## RuCl2(CO)3 on Ru/Si-terminated CsCl-type RuSi(110) precovered with 5.1 Cl atoms per square nanometre, 0.97 nm² cell
rev-vdW-DF2 results
remark: the surface itself rearranges; an adsorbed state may be short-lived
shortest bond from adsorbate Ru to surface Si: 2.50 Å
shortest bond from adsorbate Ru to surface Ru: 2.93 Å
shortest bond from adsorbate C to surface Ru: 2.15 Å
shortest bond from adsorbate Cl to surface Ru: 2.53 Å
longest Ru-C bond length within the adsorbate: 2.01 Å
longest C-O bond length within the adsorbate: 1.18 Å